Q: What does DFT-r2SCAN give for CePtGa2 (Cmcm)?
A: The maximum local magnetic moment is 0.81 μB, the net magnetization is 0.00 T, the absolute spin polarisation at the Fermi level is 0.0 % and the E(lowest non-FM order) − E(FM) is -8 meV per magnetic atom.

Task: estimate the DFT-r2SCAN result for NpO$_{3}$ (R-3c, no. 167).
Answer: maximum local magnetic moment 1.07 μB, net magnetization 0.00 T and E(lowest non-FM order) − E(FM) -33 meV per magnetic atom

Q: What does r²SCAN+rVV10 give for MnClF (P3m1)?
A: The maximum local magnetic moment is 4.23 μB, the net magnetization is 0.00 T and the E(lowest non-FM order) − E(FM) is -0.9 meV per magnetic atom.

Task: estimate the DFT-r2SCAN result for Ba2Ni2CuN2 (Cmce).
Answer: maximum local magnetic moment 0.40 μB, net magnetization 0.00 T, absolute spin polarisation at the Fermi level 0.0 % and E(lowest non-FM order) − E(FM) -4 meV per magnetic atom

Task: estimate the r²SCAN+rVV10 result for Hf$_{2}$Sb (I4/mmm, no. 139).
Answer: maximum local magnetic moment 0.13 μB, net magnetization 0.07 T, absolute spin polarisation at the Fermi level 18 % and E(lowest non-FM order) − E(FM) 4 meV per magnetic atom

Q: What does DFT-r2SCAN give for Fe$_{8}$Hg$_{2}$Al$_{3}$B$_{8}$ (Immm, no. 71) (remark: the magnetic order is undecided)?
A: The maximum local magnetic moment is 1.62 μB, the net magnetization is 0.64 T, the absolute spin polarisation at the Fermi level is 53 % and the E(lowest non-FM order) − E(FM) is 1.6 meV per magnetic atom.

Q: What does DFT-r2SCAN give for CeRh3B (Pm-3m) (remark: the magnetic order is undecided)?
A: The maximum local magnetic moment is 0.30 μB, the net magnetization is 0.03 T, the absolute spin polarisation at the Fermi level is 87 % and the E(lowest non-FM order) − E(FM) is 3 meV per magnetic atom.

Task: estimate the DFT-r2SCAN result for K3W2Co4As6 (I-4m2).
Answer: maximum local magnetic moment 1.48 μB, net magnetization 0.00 T, absolute spin polarisation at the Fermi level 0.0 % and E(lowest non-FM order) − E(FM) -9 meV per magnetic atom

Q: What does r²SCAN+rVV10 give for marcasite-type NiSe2 (Pnnm)?
A: The maximum local magnetic moment is 1.15 μB, the net magnetization is 0.00 T and the E(lowest non-FM order) − E(FM) is -166 meV per magnetic atom.

Task: estimate the DFT-r2SCAN result for Co$_{4}$SiP (Pmn2$_{1}$, no. 31) (remark: the magnetic order is undecided).
Answer: maximum local magnetic moment 1.37 μB, net magnetization 0.54 T, absolute spin polarisation at the Fermi level 7 % and E(lowest non-FM order) − E(FM) 3 meV per magnetic atom

Task: estimate the r²SCAN+rVV10 result for TiTaS$_{4}$ (Cm, no. 8) (remark: the magnetic order is undecided).
Answer: maximum local magnetic moment 0.31 μB, net magnetization 0.10 T, absolute spin polarisation at the Fermi level 99 % and E(lowest non-FM order) − E(FM) 0.0 meV per magnetic atom

Task: estimate the DFT-r2SCAN result for CaThSc$_{2}$Si$_{2}$ (P2$_{1}$/m, no. 11).
Answer: maximum local magnetic moment 0.40 μB, net magnetization 0.17 T, absolute spin polarisation at the Fermi level 42 % and E(lowest non-FM order) − E(FM) 13 meV per magnetic atom

Task: estimate the DFT-r2SCAN result for Eu$_{2}$NH$_{2}$ (P-3m1, no. 164) (remark: the magnetic order is undecided).
Answer: maximum local magnetic moment 6.34 μB, net magnetization 0.00 T, absolute spin polarisation at the Fermi level 0.0 % and E(lowest non-FM order) − E(FM) -1 meV per magnetic atom

Q: What does DFT-r2SCAN give for YCoGa (Pnma, no. 62)?
A: The maximum local magnetic moment is 1.48 μB, the net magnetization is 0.00 T, the absolute spin polarisation at the Fermi level is 0.0 % and the E(lowest non-FM order) − E(FM) is -90 meV per magnetic atom.

Task: estimate the DFT-r2SCAN result for Na$_{5}$GdMo$_{4}$O$_{16}$ (I4$_{1}$/a, no. 88) (remark: the magnetic order is undecided).
Answer: maximum local magnetic moment 6.89 μB and net magnetization 0.22 T

Q: What does DFT-r2SCAN give for ReMn5Os4 (Cmmm)?
A: The maximum local magnetic moment is 3.24 μB, the net magnetization is 1.23 T, the absolute spin polarisation at the Fermi level is 80 % and the E(lowest non-FM order) − E(FM) is 30 meV per magnetic atom.

Task: estimate the DFT-r2SCAN result for GdNiZn (P-62m, no. 189) (remark: the magnetic order is undecided).
Answer: maximum local magnetic moment 7.09 μB, net magnetization 0.00 T, absolute spin polarisation at the Fermi level 0.0 % and E(lowest non-FM order) − E(FM) -3 meV per magnetic atom

Q: What does DFT-r2SCAN give for tetragonal Ba$_{2}$YCu$_{3}$O$_{6}$ (P4/mmm, no. 123)?
A: The maximum local magnetic moment is 0.50 μB, the net magnetization is 0.00 T and the E(lowest non-FM order) − E(FM) is -62 meV per magnetic atom.
In the lab, it shows an ordered moment of 0.64 μB (single crystal, for Cu, neutron diffraction).

Task: estimate the r²SCAN+rVV10 result for Sc2Sb (P4/nmm) (remark: the magnetic order is undecided).
Answer: maximum local magnetic moment 0.31 μB, net magnetization 0.07 T, absolute spin polarisation at the Fermi level 11 % and E(lowest non-FM order) − E(FM) 2 meV per magnetic atom

Task: estimate the DFT-r2SCAN result for FeCoAlSi (F-43m, no. 216).
Answer: maximum local magnetic moment 0.65 μB, net magnetization 0.00 T, absolute spin polarisation at the Fermi level 0.0 % and E(lowest non-FM order) − E(FM) -19 meV per magnetic atom

Task: estimate the DFT-r2SCAN result for ScNi$_{5}$ (P6/mmm, no. 191).
Answer: maximum local magnetic moment 0.52 μB, net magnetization 0.30 T, absolute spin polarisation at the Fermi level 50 % and E(lowest non-FM order) − E(FM) 27 meV per magnetic atom

Q: What does DFT-r2SCAN give for Tb5Ni2Tl (I4/mcm) (remark: 4f moments left out; the magnetic order is undecided)?
A: The maximum local magnetic moment is 0.02 μB, the net magnetization is 0.02 T, the absolute spin polarisation at the Fermi level is 4 % and the E(lowest non-FM order) − E(FM) is 3 meV per magnetic atom.

Q: What does DFT-r2SCAN give for LiEuF$_{3}$ (Pm-3m, no. 221)?
A: The maximum local magnetic moment is 6.86 μB, the net magnetization is 1.46 T and the E(lowest non-FM order) − E(FM) is 4 meV per magnetic atom.

Task: estimate the r²SCAN+rVV10 result for 2H-TaS$_{2}$.
Answer: maximum local magnetic moment 0.32 μB, net magnetization 0.00 T and E(lowest non-FM order) − E(FM) -30 meV per magnetic atom

Q: What does DFT-r2SCAN give for ThCo$_{2}$GaGe (P4/nmm, no. 129)?
A: The maximum local magnetic moment is 1.02 μB, the net magnetization is 0.00 T, the absolute spin polarisation at the Fermi level is 0.0 % and the E(lowest non-FM order) − E(FM) is -25 meV per magnetic atom.

Task: estimate the DFT-r2SCAN result for Fe$_{4}$CoSi$_{5}$ (R-3m, no. 166) (remark: the magnetic order is undecided).
Answer: maximum local magnetic moment 0.71 μB, net magnetization 0.16 T, absolute spin polarisation at the Fermi level 69 % and E(lowest non-FM order) − E(FM) 1 meV per magnetic atom

Task: estimate the DFT-r2SCAN result for Eu$_{2}$O$_{2}$I (I4/mmm, no. 139) (remark: the magnetic order is undecided).
Answer: maximum local magnetic moment 6.31 μB, net magnetization 1.33 T, absolute spin polarisation at the Fermi level 100 % and E(lowest non-FM order) − E(FM) 1 meV per magnetic atom

Q: What does DFT-r2SCAN give for Sr2Y2CuGa3 (Pmm2)?
A: The maximum local magnetic moment is 0.06 μB, the net magnetization is 0.02 T and the absolute spin polarisation at the Fermi level is 1 %.

Task: estimate the DFT-r2SCAN result for La4NiBe (Amm2).
Answer: maximum local magnetic moment 0.15 μB, net magnetization 0.05 T, absolute spin polarisation at the Fermi level 13 % and E(lowest non-FM order) − E(FM) 49.6 meV per magnetic atom

Q: What does DFT-r2SCAN give for Li$_{2}$Ca$_{3}$Rh$_{7}$ (R-3m, no. 166) (remark: the magnetic order is undecided)?
A: The maximum local magnetic moment is 0.27 μB, the net magnetization is 0.00 T, the absolute spin polarisation at the Fermi level is 0.0 % and the E(lowest non-FM order) − E(FM) is -1 meV per magnetic atom.

Task: estimate the DFT-r2SCAN result for ThMnGe (P4/nmm, no. 129).
Answer: maximum local magnetic moment 3.71 μB, net magnetization 0.00 T, absolute spin polarisation at the Fermi level 0.0 % and E(lowest non-FM order) − E(FM) -141 meV per magnetic atom

Task: estimate the r²SCAN+rVV10 result for NaCl-type VH.
Answer: maximum local magnetic moment 0.09 μB, net magnetization 0.09 T and absolute spin polarisation at the Fermi level 8 %